Simulation summary

r2SCAN+rVV10 predicts that AgYTe2 (P-421m, tetragonal) (remark: without LO-TO splitting) has an ω_max(Γ) of 166 cm-1.

r2SCAN predicts that FeSeS (Pmn21, orthorhombic) (remark: without LO-TO splitting) has an ω_max(Γ) of 389 cm-1.

r2SCAN gives MoMgO4 (Cmcm, orthorhombic) (remark: without LO-TO splitting) an ω_max(Γ) of 971 cm-1.

In the lab, WZnO4 (P2/c) shows a highest zone-centre phonon of 906.9 cm⁻¹ (wolframite, 298 K, highest Raman-active mode, Ag; infrared modes not listed, Raman spectroscopy). r2SCAN predicts that monoclinic WZnO4 (remark: without LO-TO splitting) has an ω_max(Γ) of 901 cm-1.

r2SCAN predicts that HgSCN (Pnnm, orthorhombic) (remark: without LO-TO splitting) has an ω_max(Γ) of 2131 cm-1.

r2SCAN predicts that TbNaSi2O6 (P-1, triclinic) (remark: without LO-TO splitting) has an ω_max(Γ) of 1109 cm-1.

r2SCAN+rVV10 gives Bi3CsSe5 (Pnma, orthorhombic) (remark: without LO-TO splitting) an ω_max(Γ) of 200 cm-1.

r2SCAN+rVV10 predicts that KAs4O6I (P6/mmm, hexagonal) (remark: without LO-TO splitting) has an ω_max(Γ) of 792 cm-1.